Calculated properties

We ran r2SCAN+U+rVV10 on EuGdCuO4 (space group I4mm) and found that its shear modulus is 73 GPa and its Young's modulus is 191 GPa.
When CoPt5 (space group Cmmm) is calculated with r²SCAN, the shear modulus is 88 GPa and the Young's modulus is 236 GPa.
We ran r2SCAN+U on Cu5FeO8 (space group P-1) and found that its shear modulus is 46 GPa and its Young's modulus is 123 GPa.
When CaIr2GaGe (space group P4/nmm) is calculated with r²SCAN, the shear modulus is 48 GPa and the Young's modulus is 130 GPa.
We ran r2SCAN+rVV10 on Ti5Bi (space group Cmmm) and found that its shear modulus is 46 GPa and its Young's modulus is 120 GPa.
We ran r²SCAN on Sr2ZnSi (space group P21/m) and found that its shear modulus is 25 GPa and its Young's modulus is 60 GPa.
We ran r²SCAN on TaCo47Ga16 (space group Fmm2) and found that its shear modulus is 88 GPa and its Young's modulus is 227 GPa.
We ran r²SCAN on CoZn3 (space group P63/mmc) and found that its shear modulus is 56 GPa and its Young's modulus is 146 GPa.
We ran r2SCAN+rVV10 on YMg4Pd (space group Cmcm) and found that its shear modulus is 22 GPa and its Young's modulus is 57 GPa.
We ran r²SCAN on rock-salt LuBi (space group Fm-3m) and found that its shear modulus is 40 GPa and its Young's modulus is 98 GPa.
Experiment gives As2Se3 (amorphous) a shear modulus of 8 GPa. Experiment gives As2Se3 (amorphous, glass) a Young's modulus of 18.3 GPa. When As2Se3 (space group R-3m) is calculated with r2SCAN+D4, the shear modulus is 24 GPa and the Young's modulus is 60 GPa.
When La2Ir2Si (space group C2/c) is calculated with r²SCAN, the shear modulus is 31 GPa and the Young's modulus is 86 GPa.